oxygen vacancy in TiN(001)/m-HfO₂(010)/TiN(001) stack with oxygen content raised by 7.5 atoms per nm² (in monoclinic HfO₂, 4.5 Å from the outermost electrode layer at interface 2, site with 4 Hf nearest neighbours, areal density 9.4×10¹³ cm⁻²) was studied in HSE06 (remark: one site in one model; includes a wider rearrangement of the stack; not checked against measurements), where its defect formation energy at the electrode Fermi level, referenced to O₂ molecules equals 4.87 eV, its scavenging energy to move this site's O into the electrode (negative if favourable), on an inner site of the electrode's N, which is pushed towards the interface or into it equals 4.30 eV, its ΔE_scav for O from this site into a N vacancy already present in the electrode (< 0 favourable) equals 0.13 eV and its O transfer energy from this site to the nearer interface (negative = favourable) equals 2.60 eV.